Simulation summary

| Compound | Symmetry | Theory | DOS at E_F [per eV per atom] |
|---|---|---|---|
| Co₈NbMg₃ | No. 156 | DFT-r2SCAN | 0.88 |
| L12 zirconium trialuminide | No. 221 | DFT-r2SCAN | 0.42 |
| ZnPtNi₁₄ | No. 38 | DFT-r2SCAN | 1.06 |
| Tb2Co3Si5 | Ibam | DFT-r2SCAN | 0.46 |
| InMg₄Y₅ | No. 123 | DFT-r2SCAN | 0.86 |
| InRhCa₂Ba | No. 123 | DFT-r2SCAN | 0.48 |
| Bi₇Pt₂Ba₃ | No. 10 | r2SCAN+rVV10 | 0.48 |
| BaLaSn | I4/mmm | DFT-r2SCAN | 0.50 |